DFT results

compound & space group & system & theory & remark & result \\
\hline
IrSi & Pnma & Pt on Si's site, rich limits set by the pure elements or spontaneous vacancies, ignoring other compounds & r2SCAN meta-GGA & not checked against measurements & solution energy of Pt under Ir-rich conditions, relative to bulk Pt 1.54 eV; solution energy of Pt under Si-rich conditions, relative to bulk Pt 3.00 eV \\
Ru2Al3 & I4/mmm, no. 139 & potassium at the aluminum position (K_Al), the lowest of the inequivalent sites & PBEsol on r2SCAN geometries & not checked against measurements & heat of solution of potassium (references: bulk K and bulk Al) 6.43 eV \\
glassy ZrSiO4 & - & one N2 molecule, at one cell's lowest site, centred 2.25 Å from the nearest atom of the undisturbed glass, closest contact N to O 2.49 Å & PBE0-D3(BJ) on r2SCAN+rVV10 geometries & not checked against measurements; a learned potential made the glass & solution energy E_sol (gas-phase reference, negative = bound) 0.29 eV \\
Mo3Al & Pm-3n & Sb on Mo's site & RPBE on r2SCAN geometries & not checked against measurements & heat of solution of antimony (references: bulk Sb and bulk Mo) 2.47 eV \\
TiTaN2 & I4_1/amd, no. 141 & palladium at the titanium position (Pd_Ti), an ordered alloy & optB86b-vdW on r2SCAN geometries & not checked against measurements & heat of solution of palladium (references: bulk Pd and bulk Ti) 5.14 eV \\
Ti2N & P42/mnm & Rh on Ti's site & PBEsol on r2SCAN geometries & not checked against measurements & heat of solution of rhodium (references: bulk Rh and bulk Ti) 2.08 eV \\
H-free amorphous silicon oxycarbide (9% C) with one extra Y atom & - & charge 0, mean over cells' lowest sites & PBEsol on r2SCAN geometries & not checked against measurements; the glass is a bond-switching model & formation energy in the Y-rich limit (bulk Y reference) -0.30 eV; dissolution energy with respect to a free Y atom -4.91 eV \\
Os & P6_3/mmc, no. 194 & fluorine in an interstitial position (F_i), most stable site, F next to 4 Os, F taken from F2 gas & r2SCAN meta-GGA & not checked against measurements & solution energy without ZPE correction 4.92 eV; ZPE-corrected solution energy 4.99 eV \\
Ti2AlC & P63/mmc & Ge on C's site & optB86b-vdW on r2SCAN geometries & not checked against measurements & Ge impurity formation energy, referenced to bulk Ge and diamond 3.88 eV \\
La_i in amorphous Zn2SiO4 & - & charge +3, Fermi level at mid-gap, mean over cells' lowest sites & PBEsol on r2SCAN geometries & not checked against measurements; a learned potential made the glass & formation energy in the La-rich limit (bulk La reference) -6.83 eV; dissolution energy with respect to a free La atom -11.57 eV \\
TiSi & Pnma, no. 62 & antimony at the titanium position (Sb_Ti) & optB86b-vdW on r2SCAN geometries & not checked against measurements & heat of solution of antimony (references: bulk Sb and bulk Ti) 4.92 eV \\
an extra W atom in amorphous SiO2 & - & charge +3, Fermi level at mid-gap, mean over cells' lowest sites & r2SCAN meta-GGA & not checked against measurements; a learned potential made the glass & formation energy in the W-rich limit (bulk W reference) 9.29 eV; dissolution energy with respect to a free W atom 1.37 eV \\
ZrSi2 & Cmcm, no. 63 & chromium at the silicon position (Cr_Si), the lowest of the inequivalent sites & RPBE on r2SCAN geometries & not checked against measurements & heat of solution of chromium (references: bulk Cr and bulk Si) 1.35 eV \\
Ni_i in amorphous Y2O3 & - & charge 0, mean over cells' lowest sites & DD-PBE0 on r2SCAN geometries & not checked against measurements; a learned potential made the glass; an electronic state is unsure; the glass settled further in some cells & dissolution energy with respect to a free Ni atom -2.27 eV \\
WC & P-6m2 & Pd on W's site & optB86b-vdW on r2SCAN geometries & not checked against measurements & heat of solution of palladium (references: bulk Pd and bulk W) 3.63 eV \\
Ta2C & P-3m1, no. 164 & platinum at the carbon position (Pt_C), rich limits set by the pure elements or spontaneous vacancies, ignoring other compounds & r2SCAN meta-GGA & not checked against measurements & solution energy of Pt under Ta-rich conditions, relative to bulk Pt 4.42 eV; solution energy of Pt under C-rich conditions, relative to bulk Pt 6.61 eV \\